DFT results

C₁₁H₁₆BrN (#4); r2SCAN+rVV10; electrons per atom (filled shells, C 2p): 2.9; band centre from the valence band top (filled shells, C 2p): -4.66 eV; electrons per atom (filled shells, H 1s): 0.7; band centre from the valence band top (filled shells, H 1s): -5.49 eV; electrons per atom (filled shells, N 2p): 3.3; band centre from the valence band top (filled shells, N 2p): -6.79 eV
SrPtAuAl₅ (#44); r²SCAN; electrons per atom (filled shells, Pt 5d): 9.1; band centre from the Fermi level (filled shells, Pt 5d): -4.51 eV; electrons per atom (filled shells, Au 5d): 9.5; band centre from the Fermi level (filled shells, Au 5d): -6.25 eV; electrons per atom (filled shells, Al 3p): 2.3; band centre from the Fermi level (filled shells, Al 3p): -3.69 eV
Ba4Bi3O11 (Amm2); r²SCAN; electrons per atom (filled shells, Ba 5p): 5.9; band centre from the Fermi level (filled shells, Ba 5p): -11.99 eV; electrons per atom (filled shells, Bi 6s): 1.1; band centre from the Fermi level (filled shells, Bi 6s): -9.41 eV; electrons per atom (filled shells, Bi 6p): 1.2; band centre from the Fermi level (filled shells, Bi 6p): -4.76 eV
Sr2ZnGa3Al4 (P-4m2); r²SCAN; electrons per atom (filled shells, Zn 3d): 9.9; band centre from the Fermi level (filled shells, Zn 3d): -7.59 eV; electrons per atom (filled shells, Ga 4s): 1.1; band centre from the Fermi level (filled shells, Ga 4s): -6.90 eV; electrons per atom (filled shells, Ga 4p): 2.7; band centre from the Fermi level (filled shells, Ga 4p): -3.00 eV
LiInMo₃O₈ (#156); r2SCAN+U; electrons per atom (filled shells, In 5s): 0.5; band centre from the valence band top (filled shells, In 5s): -6.11 eV; electrons per atom (filled shells, In 5p): 0.7; band centre from the valence band top (filled shells, In 5p): -4.89 eV; electrons per atom (filled shells, Mo 4d): 3.9; band centre from the valence band top (filled shells, Mo 4d): -3.40 eV
HfZrCu₃ (#63); r²SCAN; electrons per atom (filled shells, Hf 5d): 3.2; band centre from the Fermi level (filled shells, Hf 5d): -2.19 eV; electrons per atom (filled shells, Zr 4d): 3.3; band centre from the Fermi level (filled shells, Zr 4d): -2.17 eV; electrons per atom (filled shells, Cu 3d): 9.7; band centre from the Fermi level (filled shells, Cu 3d): -3.48 eV
LaPtAl₄Ge₂ (#166); r²SCAN; electrons per atom (filled shells, La 5d): 2.0; band centre from the Fermi level (filled shells, La 5d): -2.69 eV; electrons per atom (filled shells, La 4f): 0.2; band centre from the Fermi level (filled shells, La 4f): -1.66 eV; electrons per atom (filled shells, Pt 5d): 9.0; band centre from the Fermi level (filled shells, Pt 5d): -4.69 eV
TcSbO₂F₈ (#14); r2SCAN+rVV10; electrons per atom (filled shells, Tc 4d): 4.1; band centre from the valence band top (filled shells, Tc 4d): -4.35 eV; electrons per atom (filled shells, Sb 5s): 0.6; band centre from the valence band top (filled shells, Sb 5s): -7.00 eV; electrons per atom (filled shells, Sb 5p): 0.8; band centre from the valence band top (filled shells, Sb 5p): -3.57 eV
ZnO (Pbca); r²SCAN; electrons per atom (filled shells, Zn 3d): 9.9; band centre from the valence band top (filled shells, Zn 3d): -4.65 eV; electrons per atom (filled shells, O 2p): 5.4; band centre from the valence band top (filled shells, O 2p): -3.11 eV
RbLiMg(BH₄)₄ (#41); r²SCAN; electrons per atom (filled shells, Rb 4p): 6.0; band centre from the valence band top (filled shells, Rb 4p): -8.17 eV; electrons per atom (filled shells, B 2p): 2.9; band centre from the valence band top (filled shells, B 2p): -0.97 eV; electrons per atom (filled shells, H 1s): 1.0; band centre from the valence band top (filled shells, H 1s): -2.18 eV
C8H2O4Cl4 (P21/c); r2SCAN+rVV10; electrons per atom (filled shells, C 2p): 2.2; band centre from the valence band top (filled shells, C 2p): -5.50 eV; electrons per atom (filled shells, H 1s): 0.4; band centre from the valence band top (filled shells, H 1s): -8.73 eV; electrons per atom (filled shells, O 2p): 4.6; band centre from the valence band top (filled shells, O 2p): -4.34 eV
La2Al2Ge (Cmcm); r²SCAN; electrons per atom (filled shells, Ge 4s): 1.3; band centre from the Fermi level (filled shells, Ge 4s): -8.52 eV; electrons per atom (filled shells, Ge 4p): 3.0; band centre from the Fermi level (filled shells, Ge 4p): -2.25 eV
La5O4(TeO3)2Br3 (C2/m); r²SCAN; electrons per atom (filled shells, La 5d): 1.1; band centre from the valence band top (filled shells, La 5d): -1.86 eV; electrons per atom (filled shells, La 4f): 0.2; band centre from the valence band top (filled shells, La 4f): -0.98 eV; electrons per atom (filled shells, Te 5s): 1.3; band centre from the valence band top (filled shells, Te 5s): -8.08 eV
HfTiSb (#62); r²SCAN; electrons per atom (filled shells, Sb 5p): 3.7; band centre from the Fermi level (filled shells, Sb 5p): -4.08 eV
Rb₄Np₃PuO₁₂ (#12); r2SCAN+U; electrons per atom (filled shells, Pu 6d): 1.4; band centre from the valence band top (filled shells, Pu 6d): -3.54 eV; electrons per atom (filled shells, Pu 5f): 4.8; band centre from the valence band top (filled shells, Pu 5f): -1.55 eV; electrons per atom (filled shells, O 2p): 4.7; band centre from the valence band top (filled shells, O 2p): -2.71 eV
Rb₂PuO₂Br₄ (#12); r2SCAN+U; electrons per atom (filled shells, O 2p): 4.1; band centre from the valence band top (filled shells, O 2p): -3.69 eV; electrons per atom (filled shells, Br 4p): 5.5; band centre from the valence band top (filled shells, Br 4p): -0.93 eV
Zr₅Fe₄Ir (#123); r²SCAN; electrons per atom (filled shells, Zr 4d): 3.1; band centre from the Fermi level (filled shells, Zr 4d): -2.25 eV; electrons per atom (filled shells, Ir 5d): 8.0; band centre from the Fermi level (filled shells, Ir 5d): -3.45 eV; electrons per atom (filled shells, Fe 3d): 6.8; band centre from the Fermi level (filled shells, Fe 3d): -1.83 eV
RbK₃Tl₄Cl₈ (#166); r2SCAN+rVV10; electrons per atom (filled shells, Rb 4p): 6.0; band centre from the valence band top (filled shells, Rb 4p): -9.07 eV; electrons per atom (filled shells, K 3p): 6.0; band centre from the valence band top (filled shells, K 3p): -11.92 eV; electrons per atom (filled shells, Tl 6s): 1.9; band centre from the valence band top (filled shells, Tl 6s): -3.06 eV
Ba2Sr6Ca3 (Immm); r²SCAN; electrons per atom (filled shells, Ba 5p): 6.0; band centre from the Fermi level (filled shells, Ba 5p): -14.49 eV
PtInGa4 (P21/m); r²SCAN; electrons per atom (filled shells, Ga 4s): 1.1; band centre from the Fermi level (filled shells, Ga 4s): -6.27 eV; electrons per atom (filled shells, Ga 4p): 2.0; band centre from the Fermi level (filled shells, Ga 4p): -4.12 eV
Ca2YAu (P4mm); r²SCAN; electrons per atom (filled shells, Y 4d): 2.3; band centre from the Fermi level (filled shells, Y 4d): -1.71 eV; electrons per atom (filled shells, Au 5d): 9.7; band centre from the Fermi level (filled shells, Au 5d): -4.97 eV
EuCoGe₃ (#107); r²SCAN; electrons per atom (filled shells, Ge 4s): 1.4; band centre from the Fermi level (filled shells, Ge 4s): -8.47 eV; electrons per atom (filled shells, Ge 4p): 2.6; band centre from the Fermi level (filled shells, Ge 4p): -3.29 eV
Sr₆TeSe₃S₂ (#12); r2SCAN+rVV10; electrons per atom (filled shells, S 3p): 5.5; band centre from the valence band top (filled shells, S 3p): -1.60 eV
Sr5V2N6 (C2/c); r²SCAN; electrons per atom (filled shells, V 3d): 3.4; band centre from the valence band top (filled shells, V 3d): -3.40 eV; electrons per atom (filled shells, N 2p): 4.5; band centre from the valence band top (filled shells, N 2p): -3.44 eV